[MACE-MPA-0 (machine-learned potential)] TiAs (No. 187), -3% equibiaxial strain in (0001), other strain components zero (remark: without LO-TO splitting): highest Γ-point phonon frequency = 272 cm^-1
[HSEsol] LiH (No. 225): computed Eg = 3.8 eV
[DFT-LDA] Pt2ZrSe3Te3 (No. 156) (remark: doubtful: it includes the strain energy of another functional's geometry): E_f = -0.5 eV/atom
[HISS+SOC] AlGa4AgSe8 (No. 111): computed Eg = 1.9 eV
[PET-OMAD-S (machine-learned potential)] CoMn (No. 187) (remark: without LO-TO splitting): highest Γ-point phonon frequency = 297 cm^-1
[DFT (PBEsol)] Ga3InPSb2As (No. 25), -1% [001] uniaxial strain (remark: doubtful: differences from other cells or methods may come from unequal k-meshes, smearings or other settings): softest optical mode frequency at q = 0 (negative if unstable) = 50.13 cm^-1
[DFT (PBEsol)] InAl4P5 (Imm2), +6.75% shear strain between [100] and [001] (remark: doubtful): average ε∞ = 8.881, polarization-averaged long-wavelength refractive index = 2.980
[DFT-LDA] Sn2Ni5Pt (No. 139): volume = 13 A^3/atom